{"compound": "SiC(100) [F4̄3m]/BaO(100) [Fm3̄m] interface", "method": "r2SCAN+rVV10 with HSE06 band edges", "valence band discontinuity ΔEv (positive if higher in SiC) [eV]": -0.533, "conduction band discontinuity ΔEc (positive if higher in SiC) [eV]": -1.54}
{"compound": "AsBaFZn(102) slab", "space_group": "#129", "method": "r²SCAN", "E_vac − E_VBM [eV]": 3.4}
{"compound": "NaHF₂(011̄2) [R3̄m]/ZrO₂(100) [Pca2₁] interface, lattice match 2", "method": "r2SCAN+rVV10 with HSE06 band edges", "valence band discontinuity ΔEv (positive if higher in NaHF₂) [eV]": -2.21, "conduction band discontinuity ΔEc (positive if higher in NaHF₂) [eV]": 1.70}
{"compound": "SnTe(100) [Fm3̄m]/NaF(100) [Fm3̄m] junction", "method": "r2SCAN+rVV10", "ideal work of separation (W_sep) [J m⁻²]": 0.271, "shortest nearest-neighbor distance across the interface [Å]": 3.14, "interface dipole potential step ΔV [eV]": 0.680}
{"compound": "Cu(001) coating on ZnF₂(110)", "method": "r2SCAN+rVV10 with HSE06 band edges", "barrier height ΦBn [eV]": 1.40}
{"compound": "Pt₂B(101̄0) [P6₃/mmc] on ZnSe(110) [F4̄3m], lattice match 2", "method": "r2SCAN+rVV10 with HSE06 band edges", "remark": "this method failed a lab check: a barrier's change between two metals on one substrate", "barrier height ΦBn [eV]": 1.08, "barrier height ΦBp [eV]": 1.26}
{"compound": "WN(0001) [P6̄m2]/Ge₂Sb₂Te₅(0001) [P3̄m1] junction", "method": "r2SCAN+rVV10", "shortest nearest-neighbor distance across the interface [Å]": 2.60, "interface dipole potential step ΔV [eV]": 0.626}
{"compound": "CdSe(110) [F4̄3m]/BeTe(100) [F4̄3m] interface", "method": "r2SCAN+rVV10 with HSE06 band edges", "valence band discontinuity ΔEv (positive if higher in CdSe) [eV]": -0.922, "conduction band discontinuity ΔEc (positive if higher in CdSe) [eV]": -1.92}
{"compound": "Co(0001) [P6₃/mmc]/PrOI(001) [P4/nmm] junction, lattice match 2", "method": "r2SCAN+rVV10", "remark": "this method failed a lab check: work of separation", "ideal work of separation (W_sep) [J m⁻²]": 0.367}
{"compound": "Sr₃Ti₂O₇(001) [I4/mmm]/SrTiO₃(100) [Pm3̄m] junction, lattice match 2", "method": "r2SCAN+rVV10", "ideal work of separation (W_sep) [J m⁻²]": 1.14, "shortest nearest-neighbor distance across the interface [Å]": 1.86, "interface dipole potential step ΔV [eV]": -2.54}
{"compound": "vertical InOCl/WTeSe heterostructure of monolayers", "method": "HSE06 with r2SCAN's spin-orbit shift", "theoretical bandgap of WTeSe [eV]": 1.49, "theoretical bandgap of InOCl [eV]": 4.25}
{"compound": "F-43m BeTe(110) on R-3m KNdS2(10-14)", "method": "r2SCAN+rVV10 with HSE06 band edges", "remark": "4f levels left out", "valence band discontinuity ΔEv (positive if higher in BeTe) [eV]": 0.865, "conduction band discontinuity ΔEc (positive if higher in BeTe) [eV]": 0.176}
{"compound": "Sb₂S₃(100) [Pnma]/BaO₂(001) [I4/mmm] interface", "method": "r2SCAN+rVV10 with HSE06 band edges", "valence band discontinuity ΔEv (positive if higher in Sb₂S₃) [eV]": 0.215, "conduction band discontinuity ΔEc (positive if higher in Sb₂S₃) [eV]": -1.86}
{"compound": "Pd₃B(010) [Pnma]/GaPO₄(101̄0) [P3₁21] junction", "method": "r2SCAN+rVV10", "shortest nearest-neighbor distance across the interface [Å]": 2.20, "interface dipole potential step ΔV [eV]": -3.35}
{"compound": "BaAgSb(0001) [P6₃/mmc]/HfSe₂(0001) [P3̄m1] interface", "method": "r2SCAN+rVV10 with HSE06 band edges", "valence band discontinuity ΔEv (positive if higher in BaAgSb) [eV]": 1.36, "conduction band discontinuity ΔEc (positive if higher in BaAgSb) [eV]": 0.720}
{"compound": "Al(110) [Fm3̄m]/GeF₂(011) [P2₁2₁2₁] junction, lattice match 3", "method": "r2SCAN+rVV10", "shortest nearest-neighbor distance across the interface [Å]": 1.70, "interface dipole potential step ΔV [eV]": -0.258}
{"compound": "monolayer ZrS2 on Td-MoTe2", "method": "r2SCAN+rVV10 with HSE06 band edges", "remark": "this method failed a lab check: a barrier's change between two contacts, against spectra", "barrier height ΦBn [eV]": 0.268, "barrier height ΦBp [eV]": 1.72}
{"compound": "Cr(110) on LiTaO3(10−10) (lithium niobate structure)", "method": "r2SCAN+rVV10", "remark": "this method failed a lab check: a work of adhesion's change between two substrates", "separation work [J m⁻²]": 1.88, "work of adhesion (lesser of the work of separation and twice the metal surface energy) [J m⁻²]": 1.88, "θc [°]": 114}
{"compound": "La₀.₅Bi₀.₅InO₃/KTaO₃, (001) orientation, at the in-plane lattice constant of SrSnO₃", "method": "a dielectric-dependent hybrid with spin–orbit coupling", "remark": "this method failed a lab check: barrier for electrons", "conduction band discontinuity ΔEc (positive if higher in KTaO₃) [eV]": -1.04}
{"compound": "Au(111) [Fm3̄m]/Cu₂HgSiSe₄(010) [Pmn2₁] junction", "method": "r2SCAN+rVV10", "remark": "this method failed a lab check: work of separation", "ideal work of separation (W_sep) [J m⁻²]": 0.880}
{"compound": "Ca₃WO₆(001) [P2₁/c]/SrS₂(112) [I4/mcm] interface", "method": "r2SCAN+rVV10 with HSE06 band edges", "valence band discontinuity ΔEv (positive if higher in Ca₃WO₆) [eV]": -2.65, "conduction band discontinuity ΔEc (positive if higher in Ca₃WO₆) [eV]": -0.409}
{"compound": "TaIr₃(100) [Pm3̄m] on MgB₇(010) [Imma]", "method": "r2SCAN+rVV10 with HSE06 band edges", "remark": "this method failed a lab check: a barrier's change between two metals on one substrate", "barrier height ΦBn [eV]": 1.08, "barrier height ΦBp [eV]": 1.07}
{"compound": "vertical InSe/PtO₂ heterostructure of monolayers", "method": "HSE06 with r2SCAN's spin-orbit shift", "theoretical bandgap of PtO₂ [eV]": 3.43, "theoretical bandgap of InSe [eV]": 2.39}
{"compound": "SrF₂(110) [Fm3̄m]/GaAs(110) [F4̄3m] interface", "method": "r2SCAN+rVV10 with HSE06 band edges", "valence band discontinuity ΔEv (positive if higher in SrF₂) [eV]": -6.24, "conduction band discontinuity ΔEc (positive if higher in SrF₂) [eV]": 1.53}